r²SCAN on HSE06 geometries run on 3C-SiC, Ni_Si defect, 3C polytype, charge state 0, S = 1, approximately Cs symmetry finished: summed spin population Σρ(C) = 0.79 electrons, summed spin population Σρ(Ni) = 1.07 electrons, summed spin population Σρ(Si) = 0.14 electrons
r²SCAN on HSE06 geometries run on ferroelectric orthorhombic HfO2, Zr_Hf-C_O complex, -1 charge state, spin-1/2, at the O site with 4 Hf neighbors at an average distance of 2.18 Å, near-C1 symmetry (remark: this charge is never the stable one; the electron may be partly the host's own) finished: summed spin population Σρ(C) = 0.66 electrons, summed spin population Σρ(Hf) = 0.06 electrons, summed spin population Σρ(O) = 0.21 electrons, summed spin population Σρ(Zr) = 0.07 electrons